DFT results

- β-silicon nitride, Cr_Si, charge 0, spin 1, about Cs symmetry, nucleus: Cr with 4 N at 1.79 to 1.84 Å, part of the defect and with the most spin: PBEsol on HSE06 geometries net spin on the atom (in its Voronoi cell) 1.775 electrons
- pristine TiN(100), tetrakis(dimethylamido)molybdenum adsorbed on a full inhibitor layer of bis(dimethylamino)dimethylsilane (bound by SiMe2(NMe2)2 → SiC4H12N* + C2H6N*; 1.1 per nm²), less one molecule per cell,, simulation cell cross-section 1.78 nm²: transition-state theory on r²SCAN+rVV10 (remark: not checked against measurements; with estimated vibrations) Arrhenius activation energy of molecular desorption (250 °C) 3.20 eV, log10 of the prefactor of molecular desorption in s⁻¹ (250 °C) 23.7, log10 of the rate constant of molecular desorption in s⁻¹ (150 °C) -14.4, log10 of the rate constant of molecular desorption in s⁻¹ (250 °C) -7.1, log10 of the rate constant of molecular desorption in s⁻¹ (350 °C) -2.2
- gaseous WF5(OtBu)⁺, doublet, cation of: (tert-butoxo)pentafluorotungsten: ωB97X-D3(BJ) (remark: the ion is at best metastable) shortest W-F distance (center to ligand) 1.802 Å, longest W-F distance (center to ligand) 1.843 Å, W-O distance 1.966 Å, smallest F-W-F angle 89 degrees, largest F-W-F angle 175 degrees, smallest F-W-O angle 86 degrees
- ion-pair production in the gas phase (e + MnOBr2 → MnBr2⁺ + O⁻ + e): CCSD(T)//ωB97X-D3(BJ) (remark: not checked against measurements; some of this molecule's thresholds have a large triples correction; spin-contaminated) thermochemical threshold energy at 0 K 11.42 eV
- bare wurtzite ZnO(10-10), ordered monolayer of the phosphonic acid C8H19O3P (R-PO(OH)2 → RPO3H* + H*, R = octyl, H* on a surface anion), Γ = 2.39 molecules nm⁻², 2/cell: rev-vdW-DF2 (remark: not checked against measurements; protons moved, so the layer isn't quite the equation's product) reaction energy per molecule (from the uncoated surface and the gas, negative if favourable) -3.74 eV, reaction energy per area (from the uncoated surface and the gas, negative if favourable) -8.9 eV/nm²
- pristine RuAl(110), Cl atom (bonded to Ru of the surface) of intact adsorbed SOCl2, at a coverage of 1.00/nm²: RPBE ΔSCF on r²SCAN+rVV10 geometries (remark: its lab check passed, but had no case like this; partly dissociated, with a bond stretched by over 18%; at best metastable, as a reacted form is lower) core-level Cl 2p3/2 binding energy (from the Fermi level, calibrated to one measured line) 197.88 eV
- wurtzite ZnO with Be on 41.7% of the cation sites, stress-free, one quasi-random Zn28Be20O48 cell: r²SCAN+rVV10 density 5.085 g/cm³, effective polar phonon frequency (perpendicular to c) 473 cm-1, effective polar phonon frequency (along c) 471 cm-1
- dissociation of cyclo[C(CH2CH3)(SiCl2)CHCHCHCH]* into cyclo[C(CH2CH3)(SiCl)CHCHCHCH]* and Cl* on the Ni-terminated (100) slab of δ-Ni2Si (b < a < c): rev-vdW-DF2 (remark: not checked against measurements) reaction energy (each species adsorbed separately) -0.02 eV
- reaction Ti(N(CH3)2)3(Cp)* + H* → Ti(N(CH3)2)3* + CpH* on Si-terminated C54-TiSi2(111): rev-vdW-DF2 (remark: this method puts whole depositions too far uphill) reaction energy (each species adsorbed separately) -0.08 eV
- gaseous MoCpCl(CO), name: carbonylchloro(cyclopentadienyl)molybdenum: ωB97M-V//ωB97X-D3(BJ) ground-state spin multiplicity 3
- amorphous MgAl2O4, reaction Al-O + H2O → Al-OH + H-O of one molecule with one Al-O bond, mean over 2 typical bonds: r²SCAN+rVV10 (remark: barely checked against measurements; a learned potential made the glass; probably about 0.2 eV too low, to judge by coupled cluster on molecules; the search is unsure in glasses with a metal; many such bonds gave no path; the molecule may have easier ways to react; at some sites the attacked bond doesn't fully break; at some sites a higher saddle may lie on the way) transition-state energy (relative to the free gas and the empty glass) 1.70 eV
- α-quartz silica, C_O–Sn_Si pair, charge -1, spin 1/2, about C1 symmetry, nucleus: O with 1 Si at 1.58 Å and 1 Sn at 1.96 Å, 3.31 Å from the atom with the most spin: HSE06 isotropic ¹⁷O hyperfine coupling a -9.25 MHz, axial ¹⁷O hyperfine coupling b (A∥ = a + 2b) -2.06 MHz, quadrupole coupling eQVzz/h of ¹⁷O -4.82 MHz, field-gradient asymmetry η 0.57, net spin on the atom (in its Voronoi cell) 0.013 electrons, net s spin on the atom (in its PAW sphere) 0.001 electrons
- silicon-I, Ir_Si, charge 0, spin 1/2, about C3v symmetry, nucleus: Si with 4 Si at 2.35 to 2.36 Å, 3.95 Å from the atom with the most spin, mean of 3 alike: r²SCAN on HSE06 geometries net spin on the atom (in its Voronoi cell) 0.045 electrons
- sphalerite-type ZnO with Ca occupying 50% of the cation sublattice, unstressed, disorder represented by a single Zn24Ca24O48 quasirandom cell: LDA (remark: not checked against measurements) energy relative to the wurtzite phase 74.3 meV per formula unit
- gas-phase dissociation Se(vinyl)Cl⁺ → SeCl⁺ + C2H3: ωB97M-V//ωB97X-D3(BJ) (remark: not checked against measurements) dissociation energy at 0 K 3.78 eV
- bare α-Al2O3(0001), Si atom (bonded to 3 H and N, and to O of the surface) of intact adsorbed trisilylamine, coverage 0.73 per nm²: r²SCAN ΔSCF on r²SCAN+rVV10 geometries (remark: not checked against measurements; at best metastable, as a reacted form is lower) core-level Si 2p3/2 binding-energy shift (relative to Si bonded to 3 H and N in gaseous SiH3(NSi2H6)) -0.15 eV, initial-state part of the Si 2p3/2 shift (relative to Si bonded to 3 H and N in gaseous SiH3(NSi2H6)) 1.04 eV, final-state (screening) part of the Si 2p3/2 shift (relative to Si bonded to 3 H and N in gaseous SiH3(NSi2H6)) -1.19 eV
- 180° domain wall on the (11-20) plane in wurtzite Al0.958La0.042N, armchair domain wall, single random-alloy snapshot (240 sites): r²SCAN+rVV10 (remark: not checked against measurements) wall energy 270 mJ/m², mean barrier for the wall to move one step, held flat 285 mJ/m²
- N-for-O substitution at the (100)-plane 180° ferroelectric domain wall in o-phase (Pca2_1) Hf0.5Zr0.5O2, with the tetragonal pattern reversed and the polar layers in register, cations ordered in planes that alternate along c, charge -1, defect at (0.25, 0.75, 0.25) of the non-polar parent's cell, 3-fold O site, one defect per 51 Å² of wall: PBEsol on r²SCAN+rVV10 geometries (remark: not checked against measurements; uncorrected for its images' field, which can attract the wall) size of its energy difference between the two domains 0.004 eV
- the gas-phase dissociative electron attachment e⁻ + AsH(iPr) → AsH⁻ + iPr: PBE0-D3(BJ)//ωB97X-D3(BJ) (remark: not checked against measurements) thermochemical threshold energy at 0 K 1.22 eV
- one Ru atom on free-standing pristine monolayer h-BN, at 6% biaxial tension, adsorbed state, relaxed: r²SCAN+rVV10 Bader charge of Ru 0.28 e, Hirshfeld moment of Ru 1.85 μB, net spin moment 2 μB, shortest Ru-B distance 2.27 Å, shortest Ru-N distance 2.34 Å
- O-site F dopant in amorphous InGaZnO (In/Ga/Zn = 2/1/1), O site originally coordinated by two Ga (1.83, 1.84 Å) and one Zn (2.03 Å), Fermi level at the CBM, referenced to ½F2 and ½O2: HSE06 (remark: a learned potential made the glass; not checked against measurements; one site in one model; includes a lasting rearrangement of the glass) formation energy (charge -1) 0.80 eV
- Ruddlesden-Popper Sr3Hf2O7, (001) film at -2% biaxial strain, space group C2/c: r²SCAN+rVV10 (remark: not checked against measurements) effective coordination number of Hf 6, largest displacement of Hf from its ideal site 0.05 Å, largest displacement of O from its ideal site 0.46 Å
- zirconium nitride (space group Fm-3m, #225), free-standing [111] nanowire (d = 0.44 nm), 10 atoms per unit cell, composition Zr5N5, T = 300 K, transport along the wire axis: RPBE on rescaled r²SCAN geometries (remark: not checked against measurements; gapped, so only thermal carriers conduct and the value is very unsure) ballistic conductance 0.0017 G₀, ballistic conductance per cross-sectional area 0.0009 ×10¹⁵ S/m², ratio to the bulk's ballistic conductance per area 0.0007, ratio to the bulk's conductivity (at the same constant relaxation time) 0.0001
- S adsorbed on clean Ir(111), coverage 11.8 nm⁻², 0.76 nm^2 surface supercell: r²SCAN+rVV10 (remark: a rebuilt layer, which a real surface needn't reach; from a provisional projection) mean ICOHP of the intact back bonds to Ir before the modification (lifted surface Ir bonded to 4 S of the added atoms) -1.57 eV, mean ICOHP of the intact back bonds to Ir after the modification (lifted surface Ir bonded to 4 S of the added atoms) -0.86 eV
- the reaction SiH2OC(CH3)(CHC(CH3)(O))* → acac* + SiH2* on Si-terminated PtSi(011) (axes b < a < c), acac: acetylacetonate: rev-vdW-DF2 (remark: a much lower path may exist) O-Si distance in the transition state (breaking bond) 2.18 Å, magnitude of the transition state's imaginary frequency (rigid slab) 192 cm-1, net Bader charge on the adsorbate in the transition state -0.61 e, zero-point correction to the forward barrier -0.08 eV
- single Mg atom on a freestanding h-BN monolayer with a tetravacancy made by removing one boron atom and its three nearest neighbours: RPBE on r²SCAN+rVV10 geometries (remark: not checked against measurements; assumes that the spin changes freely) barrier to pass through the sheet from where it lands 1.05 eV
- unimolecular decomposition of HONO(g) to NO2(g) and H(g), parent molecule: nitrous acid: r²SCAN-D4//ωB97X-D3(BJ) (remark: not checked against measurements) bond dissociation energy at 0 K 2.96 eV
- Σ67 (972)[-111] symmetrical tilt boundary in face-centered cubic copper: PBEsol (remark: not checked against measurements) work of separation 3.02 J/m²
- cobalt disilicide (space group Fm-3m, #225), Ag_Co: r²SCAN (remark: not checked against measurements) solution energy (against bulk Ag and bulk Co) 2.85 eV
- tantalum (space group Im-3m, #229), unsupported 3.98-nm-thick nanosheet with (110) faces, made, number of atomic layers: 17, T: 300 K, transport axis: [1-1-1]: RPBE on rescaled r²SCAN geometries (remark: not checked against measurements) ballistic conductance per width (Fermi level shifted by -0.2 eV) 78.7 G₀/nm, ballistic conductance per width (Fermi level shifted by -0.1 eV) 76.7 G₀/nm, ballistic conductance per width (Fermi level shifted by +0.1 eV) 67.4 G₀/nm, ballistic conductance per width (Fermi level shifted by +0.2 eV) 63.6 G₀/nm
- gas-phase dissociative electron attachment e⁻ + ZnMe(NHtBu) → Zn(NHtBu)⁻ + CH3: PBE0-D3(BJ)//ωB97X-D3(BJ) (remark: not checked against measurements) thermochemical threshold energy at 0 K 1.94 eV
- bimolecular gas-phase insertion step SiH2 + AlCl3 → Al(SiH2Cl)Cl2: ωB97M-V//ωB97X-D3(BJ) reaction enthalpy at 298 K -160.0 kJ/mol, Gibbs energy of reaction at 100 °C and 1 bar -108.4 kJ/mol, Gibbs energy of reaction at 200 °C and 1 bar -93.8 kJ/mol, Gibbs energy of reaction at 300 °C and 1 bar -79.2 kJ/mol, Gibbs energy of reaction at 400 °C and 1 bar -64.6 kJ/mol